First-principles data

Q: What does PBE0-D3(BJ) give for gaseous SiPhCl3?
A: The Si-C bond length (central atom to ligand) is 1.843 Å, the Si-Cl bond length (central atom to ligand) is 2.040 Å, the IAO atomic charge at the Si centre is 1.14 e and the Bader charge of the central Si atom is 2.92 e.

Task: estimate the RPBE//rev-vdW-DF2 result for atomic iodine adsorbed as a layer on Cu(111) (slab cell with a surface area of 0.9 nm²).
Answer: average formation energy per adsorbate at a coverage of 7.8 nm⁻², relative to gas-phase I2 -0.73 eV

Q: What does ωB97X-D3(BJ) give for gaseous SbMe2(iPr)⁺ (doublet, cation of: isopropyldimethylantimony)?
A: The Sb Hirshfeld charge is 0.63 e, the stockholder (Hirshfeld) charge on each methyl ligand is 0.09 e, the Hirshfeld charge q(iPr) is 0.20 e, the Hirshfeld atomic spin population of antimony is 0.69, the Hirshfeld spin population on each methyl ligand is 0.08 and the Hirshfeld spin population on the isopropyl ligand is 0.15.

Q: What does r2SCAN+rVV10 give for the reaction OH* + aniline → NHPh* + H2O on a-WO$_3$ with 4.1 OH/nm² (W native oxide model) (in-plane cell area 1.46 nm²) (remark: not checked against measurements; one patch of a glass that a learned potential made)?
A: The ΔE$_{rxn}$ (separated reactants → separated products) is 0.01 eV and the reaction energy between isolated reactants and isolated products, surface annealed is -0.09 eV.

Q: What does rev-vdW-DF2 give for the elementary step CH$_3$CH$_2$CH$_2$CH$_3$* + * → CH$_3$CH$_2$CH$_2$CH$_2$* + H* on Ru(10$\bar{1}$1) (remark: this method missed its lab check)?
A: The E$_a$ from the adsorbed reactant is 0.54 eV and the transition-state energy referenced to the vapor-phase reactant is -0.06 eV.

Task: estimate the harmonic transition-state theory on r2SCAN+rVV10//rev-vdW-DF2 result for the reaction Al(CH3CH(CH2)CH3)(N(CH3)2)* → Al(CH3CH(CH2)CH3)* + N(CH3)2* on Al/Sc-terminated Al3Sc(111) (remark: the same calculation in rev-vdW-DF2 missed its lab check on barriers).
Answer: decadic logarithm of the forward rate coefficient in s⁻¹ at 200 °C 5.5, decadic logarithm of the forward rate coefficient in s⁻¹ at 300 °C 6.9, decadic logarithm of the forward rate coefficient in s⁻¹ at 400 °C 7.8 and log10 of the backward rate constant in site⁻¹ s⁻¹ at 300 °C and unit coverages 9.3

Q: What does LAK ΔSCF on r2SCAN geometries give for an O atom (neighbours Zn at 1.89 Å (which has 4 O), Ga at 1.97 Å (4 O), In at 2.37 Å (6 O), In at 2.37 Å (6 O); 1.89 Å from the defect) at an O vacancy (charge 0; the missing O was bonded to 1 In and 2 Ga; nearest metals Ga at 1.6 Å, Ga at 1.8 Å, In at 2.3 Å, Zn at 2.9 Å and Zn at 3.0 Å) in InGaZnO$_4$ in the amorphous phase (remark: not checked against measurements; a learned potential made the glass)?
A: The O 1s BE shift vs. mean O BE of the defect-free film is -0.26 eV.

Q: What does B2GP-PLYP-D3(BJ)//ωB97X-D3(BJ) give for the gas-phase ion-pair formation e⁻ + BMe2F → BMe2⁺ + F⁻ + e⁻ (remark: not checked against measurements)?
A: The thermochemical threshold at 0 K is 9.89 eV.

Task: estimate the r2SCAN-D4//ωB97X-D3(BJ) result for the gas-phase ligand exchange SiH2Cl2 + BH3 → SiH3Cl + BH2Cl (remark: not checked against measurements).
Answer: enthalpy of activation at 298 K (singlet pathway, from separated reactants) 25.8 kJ mol⁻¹

Task: estimate the B2GP-PLYP-D3(BJ)//ωB97X-D3(BJ) result for gaseous B(NH2) (name: amidoboron) (remark: not checked against measurements).
Answer: adiabatic ionization energy (AIE) 8.84 eV

Q: What does PBEsol ΔSCF on r2SCAN+rVV10 geometries give for an F atom (bonded to Si of the surface; accepting an H bond from F) of reacted XeF2 (split into Xe (with no bond to the surface), F (on Si) and HF (with H from the slab, with no bond to the surface)) on hydrogen-terminated silicon (111) with one hydrogen atom on each outermost silicon atom (at a coverage of 0.87/nm²) (remark: not checked against measurements; other products may be lower)?
A: The chemical shift ΔE$_b$ of the fluorine 1s binding energy relative to fluorine bonded to xenon in XeF$_2$ vapour is -0.82 eV.

Task: estimate the PBEsol result for monoclinic (P21/c) HfO2 with Gd on 12.5% of the cation sites and Nb on 12.5% of the cation sites (stress-free, one quasi-random Hf24Gd4Nb4O64 cell) (remark: not checked against measurements).
Answer: mean electronic dielectric constant 5.18